Calculated properties

Within HSE06, C4H20N4O6P2Zn (P2_1/c) is found to have a calculated minimum vertical gap between the valence and conduction bands of 6.16 eV and a calculated fundamental gap including spin–orbit effects of 5.79 eV.
Within r2SCAN+rVV10, BiSn4 (P2_1/c) is found to have an absorption cross section per unit volume of a small sphere in water from 400 to 700 nm of 6.5 μm²/μm³ and an absorption cross section per unit volume of a small sphere in water from 700 to 1350 nm of 1.2 μm²/μm³.
Co9MgLa2 (R3m) was studied in r2SCAN, where its volumetric mass density equals 7.69 g/cm^3.
MgRbAsS3 (P2_1/m) was studied in r2SCAN+rVV10, where its mean atomic volume equals 26 Å³/atom.
Sc12Cr5C15 (P-62m) was studied in r2SCAN, where its calculated band-gap energy equals 0.0 eV.
Within r2SCAN+rVV10, PtBaSb (I4_1md) is found to have a (ρλ)_max (worst transport axis) of 36.3 ×10⁻¹⁶ Ω m².
Within r2SCAN, Mo6WNb2 (C2/m) is found to have a spectral width of the hyperbolic regime of 0.00 eV and a mean imaginary part of the interband dielectric function from 800 to 2500 nm of 31.
Na2Ni(C5O5)2·6H2O (P-1) was studied in r2SCAN+U+rVV10, where its effective hole mass 11° away from the [101] direction equals 1.4 m₀, its hole effective mass at 7° from the b axis equals 3.2 m₀ and its effective hole mass 15° away from the [10−1] direction equals 17 m₀.